Simulation summary

elemental silicon-I, (V_Si + Se_Si) complex, most stable geometry for each charge state
functional: DFT-HSE06
remark: the spin is unsure
change in formation energy at a hydrostatic volume change of -1.5% (charge 0): -107 meV
change in formation energy at a hydrostatic volume change of +1.5% (charge 0): 80 meV
change in formation energy at -2% biaxial strain in the (001) plane in the most favourable orientation (charge 0): -250 meV
change in formation energy at +2% biaxial strain in the (001) plane in the most favourable orientation (charge 0): 76 meV
change in formation energy at -1% strain under uniaxial stress along [110] in the most favourable orientation (charge 0): -81 meV
change in formation energy at +1% strain under uniaxial stress along [110] in the most favourable orientation (charge 0): -3 meV

diamond (carbon), (S_C + Mg_C) complex, most stable geometry for each charge state
functional: DFT-HSE06
change in formation energy at a hydrostatic volume change of -1.5% (charge 0): 711 meV
change in formation energy at a hydrostatic volume change of +1.5% (charge 0): -699 meV
change in formation energy at -2% biaxial strain in the (001) plane in the most favourable orientation (charge 0): 1663 meV
change in formation energy at +2% biaxial strain in the (001) plane in the most favourable orientation (charge 0): -1647 meV
change in formation energy at -1% strain under uniaxial stress along [110] in the most favourable orientation (charge 0): 290 meV
change in formation energy at +1% strain under uniaxial stress along [110] in the most favourable orientation (charge 0): -530 meV

corundum (aluminium oxide), (Zr_Al + Ga_Al) complex, most stable geometry for each charge state
functional: DFT-HSE06
remark: not checked against measurements
change in formation energy at a hydrostatic volume change of -1.5% (charge -1, Fermi level at the valence band top): 534 meV
change in formation energy at a hydrostatic volume change of +1.5% (charge -1, Fermi level at the valence band top): -521 meV
change in formation energy at -2% biaxial strain in the (001) plane (charge -1, Fermi level at the valence band top): 1254 meV
change in formation energy at +2% biaxial strain in the (001) plane (charge -1, Fermi level at the valence band top): -1430 meV
change in formation energy at -1% strain under uniaxial stress along [100] (charge -1, Fermi level at the valence band top): 214 meV
change in formation energy at +1% strain under uniaxial stress along [100] (charge -1, Fermi level at the valence band top): -256 meV

4H-carborundum, (V_C + Si_C) complex, most stable geometry for each charge state
functional: DFT-HSE06
remark: not checked against measurements
change in formation energy at a hydrostatic volume change of -1.5% (charge +2, Fermi level at the valence band top): 305 meV
change in formation energy at a hydrostatic volume change of +1.5% (charge +2, Fermi level at the valence band top): -310 meV
change in formation energy at -2% biaxial strain in the (001) plane (charge +2, Fermi level at the valence band top): 696 meV
change in formation energy at +2% biaxial strain in the (001) plane (charge +2, Fermi level at the valence band top): -444 meV
change in formation energy at -1% strain under uniaxial stress along [100] in the most favourable orientation (charge +2, Fermi level at the valence band top): 168 meV
change in formation energy at +1% strain under uniaxial stress along [100] in the most favourable orientation (charge +2, Fermi level at the valence band top): -113 meV

bcc niobium metal, Fe_Nb
functional: DFT-PBEsol
remark: this method makes the host too soft in shear; a doubtful electronic state; this method missed its lab check
change in formation energy at a hydrostatic volume change of -1.5%: -140 meV
change in formation energy at a hydrostatic volume change of +1.5%: 135 meV
change in formation energy at -1% strain under uniaxial stress along [100]: -31 meV
change in formation energy at +1% strain under uniaxial stress along [100]: 26 meV

CuAu-I ordered GaInAs2, Re_Ga, chemically ordered alloy, most stable configuration at every charge state
functional: DFT-HSE06
remark: not checked against measurements
change in formation energy at a hydrostatic volume change of -1.5% (charge +1, Fermi level at the valence band top): 2 meV
change in formation energy at a hydrostatic volume change of +1.5% (charge +1, Fermi level at the valence band top): -1 meV
change in formation energy at -2% biaxial strain in the (001) plane (charge +1, Fermi level at the valence band top): 61 meV
change in formation energy at +2% biaxial strain in the (001) plane (charge +1, Fermi level at the valence band top): -23 meV
change in formation energy at -1% strain under uniaxial stress along [100] of the tetragonal cell (charge +1, Fermi level at the valence band top): 53 meV
change in formation energy at +1% strain under uniaxial stress along [100] of the tetragonal cell (charge +1, Fermi level at the valence band top): 20 meV

cubic scandium(III) oxide in Ia-3, no. 206, (Zr_Sc + Mg_Sc) complex, most stable geometry for each charge state
functional: DFT-HSE06
remark: the pair may not be bound; not checked against measurements
change in formation energy at a hydrostatic volume change of -1.5% (charge -2, Fermi level at the valence band top): 95 meV
change in formation energy at a hydrostatic volume change of +1.5% (charge -2, Fermi level at the valence band top): -100 meV
change in formation energy at -2% biaxial strain in the (001) plane in the most favourable orientation (charge -2, Fermi level at the valence band top): 3 meV
change in formation energy at +2% biaxial strain in the (001) plane in the most favourable orientation (charge -2, Fermi level at the valence band top): -340 meV
change in formation energy at -1% strain under uniaxial stress along [110] in the most favourable orientation (charge -2, Fermi level at the valence band top): -23 meV
change in formation energy at +1% strain under uniaxial stress along [110] in the most favourable orientation (charge -2, Fermi level at the valence band top): -81 meV

cubic cobalt metal (Co) in Fm-3m, no. 225, Hf_Co
functional: RPBE
remark: this method missed its lab check
change in formation energy at a hydrostatic volume change of -1.5%: 170 meV
change in formation energy at a hydrostatic volume change of +1.5%: -163 meV
change in formation energy at -2% biaxial strain in the (111) plane: 337 meV
change in formation energy at +2% biaxial strain in the (111) plane: -306 meV
change in formation energy at -1% strain under uniaxial stress along [100]: 30 meV
change in formation energy at +1% strain under uniaxial stress along [100]: -30 meV

zinc-blende GaAs in F-43m, N on As's site next to Sn on Ga's site, in its lowest form at each charge
functional: DFT-HSE06
remark: the pair may not be bound
change in formation energy at a hydrostatic volume change of -1.5% (charge +1, Fermi level at the valence band top): -124 meV
change in formation energy at a hydrostatic volume change of +1.5% (charge +1, Fermi level at the valence band top): 120 meV
change in formation energy at -2% biaxial strain in the (001) plane in the most favourable orientation (charge +1, Fermi level at the valence band top): -118 meV
change in formation energy at +2% biaxial strain in the (001) plane in the most favourable orientation (charge +1, Fermi level at the valence band top): 312 meV
change in formation energy at -1% strain under uniaxial stress along [110] in the most favourable orientation (charge +1, Fermi level at the valence band top): 10 meV
change in formation energy at +1% strain under uniaxial stress along [110] in the most favourable orientation (charge +1, Fermi level at the valence band top): 76 meV

wurtzite GaN in P63mc, As on N's site next to Cd on Ga's site, in its lowest form at each charge
functional: DFT-HSE06
remark: the pair may not be bound; not checked against measurements
change in formation energy at a hydrostatic volume change of -1.5% (charge -1, Fermi level at the valence band top): 475 meV
change in formation energy at a hydrostatic volume change of +1.5% (charge -1, Fermi level at the valence band top): -464 meV
change in formation energy at -2% biaxial strain in the (001) plane (charge -1, Fermi level at the valence band top): 985 meV
change in formation energy at +2% biaxial strain in the (001) plane (charge -1, Fermi level at the valence band top): -1112 meV
change in formation energy at -1% strain under uniaxial stress along [100] in the most favourable orientation (charge -1, Fermi level at the valence band top): 127 meV
change in formation energy at +1% strain under uniaxial stress along [100] in the most favourable orientation (charge -1, Fermi level at the valence band top): -205 meV

m-hafnium dioxide, (Sr_Hf + Ba_Hf) complex, most stable geometry for each charge state
functional: DFT-HSE06
remark: not checked against measurements
change in formation energy at a hydrostatic volume change of -1.5% (charge -2, Fermi level at the valence band top): 575 meV
change in formation energy at a hydrostatic volume change of +1.5% (charge -2, Fermi level at the valence band top): -559 meV
change in formation energy at -2% biaxial strain in the (001) plane (charge -2, Fermi level at the valence band top): 1180 meV
change in formation energy at +2% biaxial strain in the (001) plane (charge -2, Fermi level at the valence band top): -1207 meV
change in formation energy at -1% strain under uniaxial stress along [100] (charge -2, Fermi level at the valence band top): 294 meV
change in formation energy at +1% strain under uniaxial stress along [100] (charge -2, Fermi level at the valence band top): -314 meV

rhombohedral lanthanum aluminum oxide, (N_O + Hf_Al) complex, most stable geometry for each charge state
functional: DFT-HSE06
remark: rough, as the host's stress is far from linear; not checked against measurements
change in formation energy at a hydrostatic volume change of -1.5% (charge 0): 347 meV
change in formation energy at a hydrostatic volume change of +1.5% (charge 0): -330 meV
change in formation energy at +2% biaxial strain in the (001) plane (charge 0): -685 meV
change in formation energy at -1% strain under uniaxial stress along [100] in the most favourable orientation (charge 0): 16 meV
change in formation energy at +1% strain under uniaxial stress along [100] in the most favourable orientation (charge 0): -110 meV

monoclinic gallia, (S_O + Li_Ga) complex, most stable geometry for each charge state
functional: DFT-HSE06
remark: not checked against measurements
change in formation energy at a hydrostatic volume change of -1.5% (charge 0): 129 meV
change in formation energy at a hydrostatic volume change of +1.5% (charge 0): -144 meV
change in formation energy at -2% biaxial strain in the (001) plane (charge 0): 128 meV
change in formation energy at +2% biaxial strain in the (001) plane (charge 0): -234 meV
change in formation energy at +1% strain under uniaxial stress along [100] (charge 0): -60 meV